Simulation summary

Calculations on tetragonal In2Ag2Y in I4/mmm, tetragonal with PET-MAD-S 1.6 (machine-learned potential) yield an enthalpy of formation of -0.27 eV per atom.